Simulation summary

Within PBE, SiO₂ in P6₂22 (-1.2% (0001) biaxial strain) is found to have a wavenumber of the lowest-lying optical phonon at the Brillouin zone centre (negative if imaginary) of -74.33 cm^-1 and an ε_∞ (isotropic average) of 2.358. In the lab, unstrained SiO2 (amorphous) shows an electronic permittivity of 2.1.
MnRbCsH₆ in F4̄3m was studied in PET-OMat-S+D3(BJ) (machine-learned potential), where its wavenumber of the lowest-lying optical phonon at the Brillouin zone centre (negative if imaginary) equals 64.19 cm^-1.